First-principles data

crystal, case, theory, remark, result
O vacancy with added 2 H near the interface of amorphous Al2O3 on ZnO(11-20), distance from interface 1 into the amorphous Al2O3: 0.5 Å, r2SCAN, one site in one model; a lower structure may be missing; includes a wider rearrangement of the stack; not checked against measurements, binding energy (positive if bound) relative to 2 separate atoms of interstitial H 4.2 Å into the amorphous Al2O3 (Fermi level at mid-gap of ZnO) -3.67 eV; binding energy (positive if bound) relative to 2 separate atoms of interstitial H 4.2 Å into the amorphous Al2O3 (Fermi level at the CBM of ZnO) -2.43 eV
cyclo[C(CHC)CH(O)CHCHCH](ads) + O(ads) → cyclo[C(CHC)CH(O)CHCCH](ads) + OH(ads) on Rh(100), -, optB88-vdW//rev-vdW-DF2, not checked against measurements, reaction energy (each species adsorbed separately) 0.55 eV